formula; symmetry; case; functional; remark; result
Ag4Zn3; I4/mmm; -; r2SCAN; -; "lattice parameter a 3.041 Å; c lattice constant 23.92 Å"
BaInP; -; thin (100)-oriented layer, ca. 8 Å thick, in the ordered crystal's own setting, outermost Ba sites occupied by Sr; PBEsol; -; "average distance from each atom to its closest neighbor 2.646 Å; thickness excluding van der Waals radii 5.778 Å; nearest-neighbour distance from a substitution site to the rest of the slab 2.825 Å"
Y₅P₄Sb(11-20) surface; R-3m; d_slab = 8.0 Å; rev-vdW-DF2; -; N(E) within ~0.2 eV of E_F 0.181 states/eV per atom
HfTi6SiC4; P-6m2; Zr substituting for Ti (site 2 of 3), 1 in 24; PBEsol; -; substitution energy E_sub 0.2 eV
TiTa₂NbMo₄; R-3m; -; PBEsol; -; "N(E) within ~0.2 eV of E_F 0.923 states/eV per atom; Voigt–Reuss–Hill shear modulus 62.08 GPa; E_Hill 170.7 GPa; elastic constant C11 304.3 GPa; elastic constant C12 182.7 GPa; elastic constant C13 193.1 GPa"
V₇Ru; I4/mmm; -; r2SCAN; -; formation enthalpy -0.2 eV/atom
HfBi3; Cmcm; -; SCAN; -; N(E) within ~0.4 eV of E_F 0.532 states/eV per atom
GeSi₇; P1; neutral Ge on the Si site (site 5 of 14), 32-atom simulation cell; M11; -; "calculated largest E_g near the Fermi energy 5.390 eV; calculated E_gap (HOMO-LUMO) 5.390 eV"
AlIn₃AsSb₃; Cm; -; OFR2; -; calculated bandgap 0.3 eV
Zr₅C₄N; Immm; neutral C vacancy (site 2 of 2), 30-atom simulation cell; optB86b-vdW; -; N(E) within ~0.4 eV of E_F 0.215 states/eV per atom
TaIr₃(0001) surface; R-3m; d_slab = 17.8 Å; r2SCAN; -; "average distance from each atom to its closest neighbor 2.689 Å; separation of the film's two opposite outermost atomic planes 15.56 Å; shortest interatomic contact 2.623 Å"
HfCuSiAs(1 0 0) surface; P4/nmm; d_slab = 7.2 Å; HSE06; doubtful: it includes the strain energy of another functional's geometry; surface energy per unit area 1.8 J m-2